First-principles data

According to DFT-PBEsol, PbNi₃ (space group Pm-3m) has a density of states within about 0.2 eV of the Fermi level of 0.715 states/eV per atom and a mean Fermi velocity of 1.355 10⁵ m/s.

According to rSCAN, Ti₂CuAs₃ (space group P-4m2) has a density of states within about 0.2 eV of the Fermi level of 0.503 states/eV per atom.

According to DFT-HSE06, ZnV₅ (space group Cmmm) (on the lattice of V5Au) has a density of states within about 0.2 eV of the Fermi level of 0.584 states/eV per atom.

At the DFT-PBEsol level, CuPtHf₄ (space group P4/mmm) shows a density of states within about 0.2 eV of the Fermi level of 0.586 states/eV per atom, a shear modulus (Hill average) of 57.96 GPa, a Young's modulus (Hill average) of 153.5 GPa, an elastic constant C11 of 228.3 GPa, an elastic constant C12 of 90.21 GPa and an elastic constant C13 of 125.8 GPa.

At the DFT-PBEsol level, ZnNb₃ (space group Pm-3m) (on the lattice of Zr3Zn) shows a density of states within about 0.2 eV of the Fermi level of 1.505 states/eV per atom, a mean Fermi velocity of 2.932 10⁵ m/s, a Drude plasma energy (mean over directions) of 5.433 eV and a resistivity times mean free path, ρλ (mean over directions) of 6.678 10⁻¹⁶ Ω m².

According to DFT-HSE06, GaAg₃ (space group Pm-3m) has a density of states within about 0.2 eV of the Fermi level of 0.263 states/eV per atom and a mean Fermi velocity of 12.92 10⁵ m/s.

According to optB86b-vdW+SOC, LiPd₇ (space group Fm-3m) has a density of states within about 0.2 eV of the Fermi level of 1.492 states/eV per atom.

At the DFT (LDA) level, Ni₄Nb (space group I4/m) (on the lattice of NbPt4) shows a density of states within about 0.2 eV of the Fermi level of 1.674 states/eV per atom.

At the OFR2 level, Hf2Au3Cu (space group P4mm) shows a density of states within about 0.2 eV of the Fermi level of 0.491 states/eV per atom.

At the OFR2 level, Sn₂CuNiCo (space group P3m1) shows a density of states within about 0.2 eV of the Fermi level of 0.566 states/eV per atom.

According to BEEF-vdW, MoZr₅ (space group Cmmm) has a density of states within about 0.2 eV of the Fermi level of 1.295 states/eV per atom.

At the DFT (LDA) level, 1T-TaS₂ (space group P-3m1) (+3.6% uniaxial strain along [11-20], other dimensions held) shows a density of states within about 0.2 eV of the Fermi level of 0.575 states/eV per atom and a mean Fermi velocity of 4.803 10⁵ m/s.